DFT results

a single Ir adatom on Ir(110) / transition-state theory on RPBE with PBEsol's prefactor (remark: the same calculation in r2SCAN+rVV10 missed its lab check on barriers; the prefactor is assumed, and may be tenfold off) / adatom-surface atom exchange rate per path at 25 °C: 0.00026 s⁻¹ / adatom-surface atom exchange rate per path at 100 °C: 0.36 s⁻¹ / adatom-surface atom exchange rate per path at 250 °C: 1300 s⁻¹ / adatom-surface atom exchange rate per path at 400 °C: 130000 s⁻¹
single W atom adsorbed on Ru(10-10) / transition-state theory on r2SCAN+rVV10 with PBEsol's prefactor (remark: this method missed its lab check on barriers; the slab's magnetism may be an artefact; the prefactor is assumed, and may be tenfold off) / adatom-surface atom exchange rate per path at 25 °C: 1.7e-14 s⁻¹ / adatom-surface atom exchange rate per path at 100 °C: 3.2e-09 s⁻¹ / adatom-surface atom exchange rate per path at 250 °C: 0.0033 s⁻¹ / adatom-surface atom exchange rate per path at 400 °C: 7.1 s⁻¹
Cu self-adatom on Cu(111) with 25 at.% Sb in the outermost layer / transition-state theory on RPBE with r2SCAN+rVV10's prefactor (remark: not checked against measurements; the added element's arrangement is assumed; the prefactor is assumed, and may be tenfold off) / adatom-surface atom exchange rate per path at 25 °C: 560 s⁻¹ / adatom-surface atom exchange rate per path at 100 °C: 46000 s⁻¹ / adatom-surface atom exchange rate per path at 250 °C: 7.1e+06 s⁻¹ / adatom-surface atom exchange rate per path at 400 °C: 1.2e+08 s⁻¹
single Al atom adsorbed on Mo(100) / transition-state theory on RPBE with PBEsol's prefactor (remark: the same calculation in r2SCAN+rVV10 missed its lab check on barriers; the prefactor is assumed, and may be tenfold off) / adatom-surface atom exchange rate per path at 25 °C: 7.4e-11 s⁻¹ / adatom-surface atom exchange rate per path at 100 °C: 3e-06 s⁻¹ / adatom-surface atom exchange rate per path at 250 °C: 0.54 s⁻¹ / adatom-surface atom exchange rate per path at 400 °C: 440 s⁻¹
a single W adatom on one layer of pseudomorphic Pd on W(110) / transition-state theory on RPBE with r2SCAN+rVV10's prefactor (remark: not checked against measurements; the added element's arrangement is assumed; the prefactor is assumed, and may be tenfold off) / adatom-surface atom exchange rate per path at 25 °C: 7.9e+06 s⁻¹ / adatom-surface atom exchange rate per path at 100 °C: 1.2e+08 s⁻¹ / adatom-surface atom exchange rate per path at 250 °C: 2.6e+09 s⁻¹ / adatom-surface atom exchange rate per path at 400 °C: 1.4e+10 s⁻¹
single Co adatom on one layer of pseudomorphic Ti on Ta(110) / transition-state theory on r2SCAN+rVV10 with PBEsol's prefactor (remark: not checked against measurements; functionals disagree on its spin; the added element's arrangement is assumed; the prefactor is assumed, and may be tenfold off) / adatom-surface atom exchange rate per path at 25 °C: 1.9e-06 s⁻¹ / adatom-surface atom exchange rate per path at 100 °C: 0.0079 s⁻¹ / adatom-surface atom exchange rate per path at 250 °C: 100 s⁻¹ / adatom-surface atom exchange rate per path at 400 °C: 19000 s⁻¹
single Mo atom adsorbed on Pt(100) / transition-state theory on RPBE with r2SCAN+rVV10's prefactor (remark: the same calculation in r2SCAN+rVV10 missed its lab check on barriers; the adatom is metastable, as it's lower once it enters or rearranges the surface; the prefactor is assumed, and may be tenfold off; only a scale, as the barrier is under 3 kT) / adatom-surface atom exchange rate per path at 25 °C: 4.8e+12 s⁻¹ / adatom-surface atom exchange rate per path at 100 °C: 4.9e+12 s⁻¹ / adatom-surface atom exchange rate per path at 250 °C: 5e+12 s⁻¹ / adatom-surface atom exchange rate per path at 400 °C: 5e+12 s⁻¹
a single Ru adatom on Co(0001) with Au in a quarter of its top layer / transition-state theory on RPBE (remark: not checked against measurements; the added element's arrangement is assumed; the prefactor is assumed, and may be tenfold off) / adatom-surface atom exchange rate per path at 25 °C: 3e-11 s⁻¹ / adatom-surface atom exchange rate per path at 100 °C: 1.2e-06 s⁻¹ / adatom-surface atom exchange rate per path at 250 °C: 0.22 s⁻¹ / adatom-surface atom exchange rate per path at 400 °C: 180 s⁻¹
single Si atom adsorbed on Ag(111) / transition-state theory on RPBE with r2SCAN+rVV10's prefactor (remark: the same calculation in r2SCAN+rVV10 missed its lab check on barriers; the prefactor is assumed, and may be tenfold off) / adatom-surface atom exchange rate per path at 25 °C: 2e+06 s⁻¹ / adatom-surface atom exchange rate per path at 100 °C: 3.6e+07 s⁻¹ / adatom-surface atom exchange rate per path at 250 °C: 9.7e+08 s⁻¹ / adatom-surface atom exchange rate per path at 400 °C: 6e+09 s⁻¹
single Ru atom adsorbed on Nb(100) / transition-state theory on r2SCAN+rVV10 (remark: this method missed its lab check on barriers; the prefactor is assumed, and may be tenfold off) / adatom-surface atom exchange rate per path at 25 °C: 1.2e-17 s⁻¹ / adatom-surface atom exchange rate per path at 100 °C: 9.9e-12 s⁻¹ / adatom-surface atom exchange rate per path at 250 °C: 5.7e-05 s⁻¹ / adatom-surface atom exchange rate per path at 400 °C: 0.32 s⁻¹
single Ru atom adsorbed on Au(100) / transition-state theory on r2SCAN+rVV10 (remark: this method missed its lab check on barriers; the adatom is metastable, as it's lower once it enters or rearranges the surface; the prefactor is assumed, and may be tenfold off) / adatom-surface atom exchange rate per path at 25 °C: 1.3e+08 s⁻¹ / adatom-surface atom exchange rate per path at 100 °C: 1e+09 s⁻¹ / adatom-surface atom exchange rate per path at 250 °C: 1.2e+10 s⁻¹ / adatom-surface atom exchange rate per path at 400 °C: 4.4e+10 s⁻¹